First-principles data

| Compound | System | Functional | Remark | Mo 3d5/2 core-level binding energy (CLBE, Fermi-level reference, aligned to one measured peak) [eV] | Mo 3d5/2 BE shift from the substrate signal [eV] |
|---|---|---|---|---|---|
| bare Mo(110) surface | surface Mo atom (bonded to 10 Mo, and to Cl of the adsorbate; 0.1 Å above the adsorbate-free surface's top heavy atom; one of 8 alike) beside the adsorbed product of the step TiCl2* → TiCl* + Cl* (earlier: TiCl4 dissociates at its bond to Cl, then the fragment gives Cl to the face), coverage = 0.89/nm2 | PBEsol ΔSCF on r2SCAN+rVV10 geometries | its lab check passed, but had no case like this; the product may have lower forms | 227.76 | -0.13 |